crystal & space group & functional & remark & mixing energy relative to RhAl and CuAl in the Pm$\bar{3}$m structure [meV/atom] \\
\hline
Cu3RhAl4 & Im-3m & DFT-PBEsol & doubtful: the cell and its end members may not have kept one structure & -50.14 \\